Computed values

Crystal  Space group  Case  Theory  Remark  Result
Ag5 Cu4  I4/mmm, No. 139  -  rev-vdW-DF2  -  D(E) averaged from about 0.4 eV below to about 0.4 eV above EF 0.303 states/eV per atom
Ga1 Gd3 O1  Pm-3m, No. 221  -  PBEsol  doubtful: the average over energy may be far from the value at the Fermi level itself, and can even change the other way  D(E) averaged from about 0.4 eV below to about 0.4 eV above EF 1.461 states/eV per atom
Al12 Mo1  Im-3, No. 204  -  r2SCAN  doubtful  D(E) averaged from about 0.4 eV below to about 0.4 eV above EF 0.297 states/eV per atom
Fe6 Ni5 Pd1  Cmmm, No. 65  -  r²SCAN+rVV10  -  D(E) averaged from about 0.4 eV below to about 0.4 eV above EF 0.616 states/eV per atom; degree of spin polarisation around EF -56.68 %; largest atomic spin magnetic moment 3.045 μ_B
TiP-type MoC  -  vanadium substitutional on Mo (site 1 of 2), on 1 of 16 sublattice sites  PBEsol  -  D(E) averaged from about 0.4 eV below to about 0.4 eV above EF 0.460 states/eV per atom
Sc5Si2Te2  Cmce  -  HSE12  -  D(E) averaged from about 0.4 eV below to about 0.4 eV above EF 0.582 states/eV per atom
Cu1 Mg1 Y1  P-62m, No. 189  Lu(Y) defect, 11.1% Lu substitution  OFR2  -  D(E) averaged from about 0.4 eV below to about 0.4 eV above EF 0.834 states/eV per atom
ScGaAl  P-6m2  W substituting for Sc, 1 in 12  LDA  -  D(E) averaged from about 0.4 eV below to about 0.4 eV above EF 0.385 states/eV per atom
N5 Nb1 Ta2 V2  P3m1, No. 156  Mo(V) defect (site 1 of 2), on 1 of 8 sublattice sites  HSE06  -  D(E) averaged from about 0.4 eV below to about 0.4 eV above EF 0.077 states/eV per atom
YNiZn4  P-6m2  Li substituting for Zn (6-fold site), 1 in 24  BEEF-vdW  -  D(E) averaged from about 0.4 eV below to about 0.4 eV above EF 0.563 states/eV per atom
N4 Nb1 Ta2 V1  Pmm2, No. 25  O(N) defect (next to 1 Nb, 3 Ta and 2 V), on 1 of 16 sublattice sites  HISS  -  D(E) averaged from about 0.4 eV below to about 0.4 eV above EF 0.096 states/eV per atom
Hf4NiSi  P4/mcc  neutral Hf-on-Ni antisite, 24-atom cell  HISS  -  D(E) averaged from about 0.4 eV below to about 0.4 eV above EF 0.680 states/eV per atom
Co2 La2 Si1  R-3m, No. 166  V(La)^{0} defect, supercell size: 35 atoms  r2SCAN  -  D(E) averaged from about 0.4 eV below to about 0.4 eV above EF 0.983 states/eV per atom
Hf3 N7 Ti4  R-3m, No. 166  -  HSE06  -  D(E) averaged from about 0.4 eV below to about 0.4 eV above EF 0.297 states/eV per atom
hexagonal WN  P-6m2, No. 187  La(W) defect, on 1 of 18 sublattice sites  r2SCAN  -  D(E) averaged from about 0.4 eV below to about 0.4 eV above EF 0.247 states/eV per atom
Ba1 Ir1 O6 Sc1  P312, No. 149  -  AM05  -  D(E) averaged from about 0.4 eV below to about 0.4 eV above EF 0.544 states/eV per atom; degree of spin polarisation around EF 38.90 %; largest atomic spin magnetic moment 0.982 μ_B